{"compound": "AgCuCdSiSe4", "space_group": "I-4", "method": "DFT-r2SCAN", "energy relative to competing phases [meV/atom]": 0, "E_coh [eV/atom]": 3.29}
{"compound": "LaNaSe2", "space_group": "C2/m", "method": "DFT-r2SCAN", "G [GPa]": 23, "elastic modulus [GPa]": 58}
{"compound": "Pd29Se4", "space_group": "P4mm", "method": "DFT (LDA)", "calculated bandgap energy [eV]": 0.00}
{"compound": "HfO4Pb(010) slab", "space_group": "Cmmm", "method": "HSE06, as a correction to r²SCAN+rVV10", "ionisation energy calculated with HSE06 [eV]": 8.58, "electron affinity χ of the lowest-energy surface calculated with HSE06 [eV]": 6.04}
{"compound": "Be11CrSe12", "space_group": "Fdd2", "method": "r²SCANh", "calculated min. direct gap [eV]": 1.61, "ρ_calc [g/cm^3]": 3.89, "energy relative to competing phases [meV/atom]": 499}
{"compound": "Ir3O9Sr2", "space_group": "Cmcm", "method": "SCAN", "volume per atom [A^3/atom]": 12.8}
{"compound": "Br2Cl7H4K11O24Pt4S8", "space_group": "P1", "method": "DFT-r2SCAN", "ρ_calc [g/cm^3]": 3.26, "energy relative to competing phases [meV/atom]": 76, "E_coh [eV/atom]": 3.92}
{"compound": "Ga3NTi2", "space_group": "P-3m1", "method": "r²SCAN+rVV10", "G [GPa]": 86, "elastic modulus [GPa]": 212}
{"compound": "S2Sb", "space_group": "C2/m", "method": "r²SCAN+rVV10", "bulk modulus K [GPa]": 32}
{"compound": "MgZnSnO4", "space_group": "Imma", "method": "DFT-HSE06", "calculated bandgap energy [eV]": 3.94}
{"compound": "BaClH3Mg", "space_group": "Pnma", "method": "DFT-r2SCAN", "magnetic moment per atom [μB per atom]": 0.00}
{"compound": "tetragonal GeS2", "space_group": "I-42d", "method": "r²SCAN+rVV10", "magnetic moment per atom [μB per atom]": 0.00}
{"compound": "BrGeH2Si4", "space_group": "C2/m", "method": "r²SCAN+rVV10", "magnetic moment per atom [μB per atom]": 0.00}
{"compound": "YPt4Cu6Au2", "space_group": "Immm", "system": "(101) surface", "method": "DFT-r2SCAN", "surface formation energy [J m-2]": 1.49}
{"compound": "As7Cs7GeS15", "space_group": "P1", "method": "r²SCAN+rVV10", "magnetic moment per atom [μB per atom]": 0.00}
{"compound": "Ge2O6W", "space_group": "Cmmm", "method": "r²SCAN+rVV10", "ΔH_f [eV/atom]": -1.92}